DFT results

Q: What does HSE06 give for TlBiTe2 (I41/amd)?
A: The theoretical energy band gap is 0.00 eV.